First-principles data

In$_2$GaTe$_2$Se (#107) / PBEsol / bulk modulus 53 GPa
Nb2MoGe6 (C222) / PBEsol / bulk modulus 165 GPa
PdPbF6 (R-3m) / PET-MAD-S 1.6 (machine-learned potential) / bulk modulus 66 GPa
Ir$_3$Si$_2$ (#164) / PBEsol / bulk modulus 267 GPa